Calculated properties

crystal, space group, functional, bulk modulus [GPa]
NiGeF6, R-3, r2SCAN+U, 41